Calculated properties

With DFT-r2SCAN, we obtain for orthorhombic AgBiOS [Pcca] an EFG V_zz (Ag) of -13.7 ×10²¹ V/m², an EFG asymmetry (Ag) of 0.52, an EFG V_zz (Bi) of -10.5 ×10²¹ V/m², an EFG asymmetry (Bi) of 0.24, a magnitude of C_Q(Bi) of 107 MHz and a highest-frequency Bi NQR line of 17.7 MHz.
With r2SCAN+rVV10, we obtain for monoclinic C18H9BO3 [C2/c] an EFG V_zz (B) of 3.99 ×10²¹ V/m², an EFG asymmetry (B) of 0.00, a magnitude of C_Q(B) of 3.91 MHz and a highest-frequency B NQR line of 1.96 MHz.
With DFT-r2SCAN, we obtain for monoclinic Ni2Rh2Zn3 [C2/m] an EFG V_zz (Ni) of -2.10 ×10²¹ V/m², an EFG asymmetry (Ni) of 0.25, a magnitude of C_Q(Ni) of 8.23 MHz, a highest-frequency Ni NQR line of 4.15 MHz, an EFG V_zz (Rh) of -2.63 ×10²¹ V/m² and an EFG asymmetry (Rh) of 0.63.
With r2SCAN+rVV10, we obtain for rhombohedral ordered Hg0.25Cd0.75Br2 [R-3m] an EFG V_zz (Cd) of 0.80 ×10²¹ V/m² and an EFG asymmetry (Cd) of 0.51.
With DFT-r2SCAN, we obtain for hexagonal ordered PtZn2Ga0.5Al0.5 [P-6m2] an EFG V_zz (Ga) of 16.4 ×10²¹ V/m², an EFG asymmetry (Ga) of 0.00, a magnitude of C_Q(Ga) of 67.7 MHz, a highest-frequency Ga NQR line of 33.9 MHz, an EFG V_zz (Al) of 5.96 ×10²¹ V/m² and an EFG asymmetry (Al) of 0.00.
Calculations on trigonal CsRbNbF6 [P-31c] with DFT-r2SCAN yield an EFG V_zz (F) of 4.53 ×10²¹ V/m² and an EFG asymmetry (F) of 0.52.
With DFT-r2SCAN, we obtain for hexagonal Sc3Zr3NiTe2 [P-62m] an EFG V_zz (Te) of -8.49 ×10²¹ V/m² and an EFG asymmetry (Te) of 0.00.
Calculations on monoclinic CuC4N2H4Cl2 [C2/m] with r2SCAN+rVV10 yield an EFG V_zz (Cu) of -11.0 ×10²¹ V/m², an EFG asymmetry (Cu) of 0.15, a magnitude of C_Q(Cu) of 58.6 MHz, a highest-frequency Cu NQR line of 29.4 MHz, an EFG V_zz (C) of 3.22 ×10²¹ V/m² and an EFG asymmetry (C) of 0.95.
With DFT-r2SCAN, we obtain for rhombohedral Zn6InGa12 [R-3m] an EFG V_zz (Zn) of 1.02 ×10²¹ V/m², an EFG asymmetry (Zn) of 0.04, a magnitude of C_Q(Zn) of 3.00 MHz, a highest-frequency Zn NQR line of 0.900 MHz, an EFG V_zz (In) of -12.7 ×10²¹ V/m² and an EFG asymmetry (In) of 0.00.
With DFT-r2SCAN, we obtain for Li2BaAl2Ge2 [R-3m] an EFG V_zz (Ge) of -5.58 ×10²¹ V/m², an EFG asymmetry (Ge) of 0.00, a magnitude of C_Q(Ge) of 26.5 MHz and a highest-frequency Ge NQR line of 4.41 MHz.
With r2SCAN+U, we obtain for monoclinic Cu2PtO4 [C2/m] an EFG V_zz (Cu) of 17.2 ×10²¹ V/m², an EFG asymmetry (Cu) of 0.26, a magnitude of C_Q(Cu) of 91.3 MHz and a highest-frequency Cu NQR line of 46.2 MHz.
Calculations on chalcopyrite AgGaS2 with DFT-r2SCAN yield an EFG V_zz (S) of -8.23 ×10²¹ V/m², an EFG asymmetry (S) of 0.87, a magnitude of C_Q(S) of 13.8 MHz and a highest-frequency S NQR line of 7.73 MHz.
With DFT-r2SCAN, we obtain for La2AgAu3Si4 [P-4m2] an EFG V_zz (La) of 3.76 ×10²¹ V/m², an EFG asymmetry (La) of 0.00, a magnitude of C_Q(La) of 18.7 MHz, a highest-frequency La NQR line of 4.01 MHz, an EFG V_zz (Ag) of -5.30 ×10²¹ V/m² and an EFG asymmetry (Ag) of 0.00.
Calculations on tetragonal SrSnTe2 [P4/mmm] with r2SCAN+rVV10 yield an EFG V_zz (Sr) of 0.39 ×10²¹ V/m², an EFG asymmetry (Sr) of 0.00, a magnitude of C_Q(Sr) of 2.85 MHz, a highest-frequency Sr NQR line of 0.474 MHz, an EFG V_zz (Sn) of 1.12 ×10²¹ V/m² and an EFG asymmetry (Sn) of 0.00.
Calculations on tetragonal KMgH2F [P4/mmm] with DFT-r2SCAN yield an EFG V_zz (K) of 0.197 ×10²¹ V/m², an EFG asymmetry (K) of 0.00, a magnitude of C_Q(K) of 0.288 MHz, a highest-frequency K NQR line of 0.144 MHz, an EFG V_zz (Mg) of 0.063 ×10²¹ V/m² and an EFG asymmetry (Mg) of 0.00.
With r2SCAN+rVV10, we obtain for monoclinic KCeCuCl6 [C2/c] an EFG V_zz (K) of -0.80 ×10²¹ V/m², an EFG asymmetry (K) of 0.25, a magnitude of C_Q(K) of 1.16 MHz, a highest-frequency K NQR line of 0.587 MHz, an EFG V_zz (Cu) of -11.3 ×10²¹ V/m² and an EFG asymmetry (Cu) of 0.02.